Within r²SCAN, PdAuSn₄ (P4/mmm) is found to have a N(E_F) of 0.39 per eV per atom. Within r²SCAN, Ni₃Co₃S₈ (R-3m) is found to have a N(E_F) of 0.48 per eV per atom. Within r²SCAN, La₂ScRh₄As₃ (P-4m2) is found to have a N(E_F) of 0.60 per eV per atom. Within r²SCAN, AuSb₂As (Pmm2) is found to have a N(E_F) of 0.31 per eV per atom.